Sn4Se3Te (space group R-3m, #166) | GGA-PBEsol | a 4.269 Å | cell parameter along the c axis 41.61 Å | mass per unit volume 6.367 g/cm^3 | average nearest-neighbor distance ⟨d_NN⟩ 2.997 Å | d_min(Se–first shell) 2.979 Å | largest Se–ligand distance in the first coordination shell 2.983 Å
Mg3Cd3SeTe5 (space group P3m1, #156) | r²SCAN | a 4.550 Å | cell parameter along the c axis 22.29 Å | mass per unit volume 4.684 g/cm^3 | average nearest-neighbor distance ⟨d_NN⟩ 2.769 Å
Sn3Ge5 (space group P-4m2), -1.5% biaxial strain in the (110) plane | r²SCAN | a 4.248 Å | cell parameter along the c axis 11.88 Å | mass per unit volume 5.572 g/cm^3 | average nearest-neighbor distance ⟨d_NN⟩ 2.578 Å | d_min(Ge–first shell) 2.510 Å | largest Ge–ligand distance in the first coordination shell 2.623 Å
SnSi7 (space group R3m, #160) | r²SCAN | a 3.943 Å | cell parameter along the c axis 38.77 Å | mass per unit volume 3.009 g/cm^3 | average nearest-neighbor distance ⟨d_NN⟩ 2.376 Å | d_min(Sn–first shell) 2.498 Å | largest Sn–ligand distance in the first coordination shell 2.594 Å
CoPtGeSi (space group Pmc21) | r²SCAN | a 3.449 Å | lattice parameter b 6.065 Å | cell parameter along the c axis 5.325 Å | mass per unit volume 10.58 g/cm^3 | average nearest-neighbor distance ⟨d_NN⟩ 2.307 Å
Nb2W5 (space group R-3m, #166) | r²SCAN | a 4.526 Å | cell parameter along the c axis 19.43 Å | mass per unit volume 15.97 g/cm^3 | average nearest-neighbor distance ⟨d_NN⟩ 2.740 Å | d_min(Nb–first shell) 2.773 Å | largest Nb–ligand distance in the first coordination shell 2.823 Å
MgCd3S2Se2 (space group R3m, #160), at p = 6 GPa | r²SCAN | a 4.078 Å | cell parameter along the c axis 40.23 Å | mass per unit volume 5.019 g/cm^3 | average nearest-neighbor distance ⟨d_NN⟩ 2.486 Å | d_min(S–first shell) 2.433 Å | largest S–ligand distance in the first coordination shell 2.487 Å
Rb2NbSeCl5 (space group I4mm, #107) | r²SCAN | a 7.156 Å | cell parameter along the c axis 10.34 Å | mass per unit volume 3.261 g/cm^3 | average nearest-neighbor distance ⟨d_NN⟩ 2.676 Å | d_min(Cl–first shell) 2.417 Å | largest Cl–ligand distance in the first coordination shell 2.604 Å
BeZnSeTe (space group P3m1, #156), at p = 0.5 GPa | r²SCAN | a 3.983 Å | cell parameter along the c axis 6.556 Å | mass per unit volume 5.178 g/cm^3 | average nearest-neighbor distance ⟨d_NN⟩ 2.342 Å | d_min(Te–first shell) 2.449 Å | largest Te–ligand distance in the first coordination shell 2.624 Å
LiCdInSe3 (space group Cm, #8), +1.2% (001) biaxial strain | r²SCAN | a 14.26 Å | lattice parameter b 4.286 Å | cell parameter along the c axis 5.937 Å | mass per unit volume 4.763 g/cm^3 | average nearest-neighbor distance ⟨d_NN⟩ 2.569 Å | d_min(Se–first shell) 2.515 Å
CsPdO6I (space group P312, #149) | HSE | a 5.134 Å | cell parameter along the c axis 6.885 Å | mass per unit volume 4.884 g/cm^3 | average nearest-neighbor distance ⟨d_NN⟩ 2.028 Å
β-tin, -1% [001] uniaxial strain | r²SCAN | a 5.883 Å | cell parameter along the c axis 3.173 Å | mass per unit volume 7.179 g/cm^3 | average nearest-neighbor distance ⟨d_NN⟩ 3.047 Å | d_min(Sn–first shell) 3.047 Å | largest Sn–ligand distance in the first coordination shell 3.173 Å [experimental value: unstrained Sn (body-centred tetragonal, I41/amd): a = 5.832, c = 3.181 Å (298 K); unstrained Sn (white tin, I41/amd): density = 7.28 g/cm³ (293 K)]
ZrSi2C3 (space group Pmm2, #25) | HSE | a 3.217 Å | lattice parameter b 9.790 Å | cell parameter along the c axis 4.634 Å | mass per unit volume 4.174 g/cm^3 | average nearest-neighbor distance ⟨d_NN⟩ 1.945 Å
Ag3SO4F (space group P-43m, #215) | HSE | a 5.057 Å | mass per unit volume 5.632 g/cm^3 | average nearest-neighbor distance ⟨d_NN⟩ 1.942 Å | mean nearest-neighbour (NN) distance of silver for a coordination number of 6 2.521 Å
Pt3RhCu2Al6 (space group I4mm, #107) | r²SCAN | a 4.335 Å | cell parameter along the c axis 17.58 Å | mass per unit volume 9.824 g/cm^3 | average nearest-neighbor distance ⟨d_NN⟩ 2.591 Å | d_min(Rh–first shell) 2.601 Å | largest Rh–ligand distance in the first coordination shell 3.065 Å
BaCaMgTe3 (space group Cmcm, #63) | r²SCAN | a 4.623 Å | lattice parameter b 15.33 Å | cell parameter along the c axis 11.85 Å | mass per unit volume 4.625 g/cm^3 | average nearest-neighbor distance ⟨d_NN⟩ 2.973 Å | d_min(Ba–first shell) 3.555 Å
AlPS4 (space group I-4), -3% biaxial strain in the (001) plane | r²SCAN | a 5.422 Å | cell parameter along the c axis 9.005 Å | mass per unit volume 2.336 g/cm^3 | average nearest-neighbor distance ⟨d_NN⟩ 2.084 Å | d_min(P–first shell) 2.047 Å | largest P–ligand distance in the first coordination shell 2.047 Å
L12 PtPd3 | r²SCAN | a 3.912 Å | mass per unit volume 14.27 g/cm^3 | average nearest-neighbor distance ⟨d_NN⟩ 2.766 Å | shortest distance between platinum and a neighbouring atom 2.766 Å
NbCrCo (space group Imma, #74) | r²SCAN | a 4.666 Å | lattice parameter b 4.917 Å | cell parameter along the c axis 6.815 Å | mass per unit volume 8.660 g/cm^3 | average nearest-neighbor distance ⟨d_NN⟩ 2.500 Å | d_min(Cr–first shell) 2.333 Å
MgZnGeS4 (space group I-4) | r²SCAN | a 5.407 Å | cell parameter along the c axis 10.44 Å | mass per unit volume 3.163 g/cm^3 | average nearest-neighbor distance ⟨d_NN⟩ 2.278 Å | d_min(Zn–first shell) 2.336 Å | largest Zn–ligand distance in the first coordination shell 2.336 Å
In2GaAlTe4 (space group C2, #5) | HSE | a 9.582 Å | lattice parameter b 10.13 Å | cell parameter along the c axis 7.414 Å | mass per unit volume 5.051 g/cm^3 | average nearest-neighbor distance ⟨d_NN⟩ 2.805 Å | lattice parameter β (conventional cell) 130.2 deg
Al2BAs3 (space group P3m1, #156), +2% (0001) biaxial strain | r²SCAN | a 3.890 Å | cell parameter along the c axis 9.401 Å | mass per unit volume 3.903 g/cm^3 | average nearest-neighbor distance ⟨d_NN⟩ 2.289 Å | d_min(As–first shell) 2.077 Å | largest As–ligand distance in the first coordination shell 2.460 Å
Cd2Mg2SeTe3 (space group R3m) | r²SCAN | a 4.517 Å | cell parameter along the c axis 44.35 Å | mass per unit volume 4.673 g/cm^3 | average nearest-neighbor distance ⟨d_NN⟩ 2.749 Å
In3AlAs2Sb2 (space group Cmm2, #35) | HSE | a 8.775 Å | lattice parameter b 8.821 Å | cell parameter along the c axis 6.227 Å | mass per unit volume 5.270 g/cm^3 | average nearest-neighbor distance ⟨d_NN⟩ 2.614 Å | mean nearest-neighbour (NN) distance of antimony for a coordination number of 4 2.758 Å
9R-BaRuO3 (space group R-3m), -0.8% uniaxial strain along [0001] | r²SCAN | a 5.764 Å | cell parameter along the c axis 21.38 Å | mass per unit volume 6.957 g/cm^3 | average nearest-neighbor distance ⟨d_NN⟩ 2.166 Å | d_min(Ru–first shell) 1.970 Å | largest Ru–ligand distance in the first coordination shell 2.001 Å [experimental value: unstrained BaRuO3 (9R, R-3m): a = 5.75, c = 21.6 Å (ceramic)]
Pb5SSe2Te2 (space group R3m, #160) | r²SCAN | a 4.440 Å | cell parameter along the c axis 54.31 Å | mass per unit volume 7.957 g/cm^3 | average nearest-neighbor distance ⟨d_NN⟩ 3.115 Å
AlB2N3 (space group Imm2, #44), at p = 5 GPa | r²SCAN | a 2.708 Å | lattice parameter b 8.136 Å | cell parameter along the c axis 3.895 Å | mass per unit volume 3.507 g/cm^3 | average nearest-neighbor distance ⟨d_NN⟩ 1.608 Å | d_min(B–first shell) 1.564 Å
Nb3TiMo4 (space group P4/mmm, #123) | r²SCAN | a 3.208 Å | cell parameter along the c axis 12.78 Å | mass per unit volume 8.968 g/cm^3 | average nearest-neighbor distance ⟨d_NN⟩ 2.772 Å
In3Ga2As2Sb3 (space group R3m, #160) | r²SCAN | a 4.391 Å | cell parameter along the c axis 53.86 Å | mass per unit volume 5.535 g/cm^3 | average nearest-neighbor distance ⟨d_NN⟩ 2.619 Å
SrPdCuGe2 (space group I-4m2, #119) | r²SCAN | a 4.336 Å | cell parameter along the c axis 10.22 Å | mass per unit volume 6.962 g/cm^3 | average nearest-neighbor distance ⟨d_NN⟩ 2.669 Å | d_min(Cu–first shell) 2.503 Å | largest Cu–ligand distance in the first coordination shell 2.503 Å
InGa5P3Sb3 (space group P3m1) | r²SCAN | a 4.140 Å | cell parameter along the c axis 20.52 Å | mass per unit volume 5.025 g/cm^3 | average nearest-neighbor distance ⟨d_NN⟩ 2.479 Å
CsPbBr3 (space group I4/mcm) | r²SCAN | a 8.223 Å | cell parameter along the c axis 12.05 Å | mass per unit volume 4.726 g/cm^3 | average nearest-neighbor distance ⟨d_NN⟩ 3.144 Å | d_min(Pb–first shell) 2.995 Å | largest Pb–ligand distance in the first coordination shell 3.013 Å [experimental value: CsPbBr3 (orthorhombic, Pnma): density = 4.87 g/cm³ (300 K)]